HSE06-D3(BJ)//r²SCAN+rVV10 gives the reaction O-H* + NbCl5 → O-NbCl4* + HCl (first ligand exchange) on (101)-oriented alpha-cristobalite SiO2 with a silanol number of 4.9 OH/nm2 (all single silanols) (in-plane supercell area of 1.63 nm²) (remark: r2SCAN+rVV10 missed its lab check on barriers) an E(TS) − E(adsorbed reactants) of 0.56 eV, an E_TS relative to the separated reactants of -0.56 eV, a reverse barrier (from an intermediate) of 0.58 eV and an effective barrier with desorption included (largest climb from any state to a later one along the reaction path) of 0.56 eV. DFT-r2SCAN predicts that an O atom (bonded to 3 In and 1 Ga; 3.91 Å from the defect) at interstitial H (charge -1; as a hydroxyl; nearest metals In at 2.4 Å, In at 2.6 Å, In at 2.7 Å, In at 2.8 Å and Ga at 3.1 Å) in amorphous In-Ga oxide (In:Ga = 2:1) (remark: such values missed their lab check; a learned potential made the glass; metals trap two of the electrons, and in HSE06 such forms are almost never as stable as charge +1; the sign means little, as η is near 1) has a ¹⁷O quadrupole coupling C_Q (eQV_zz/h) of -1.09 MHz and an EFG asymmetry parameter η of 0.99.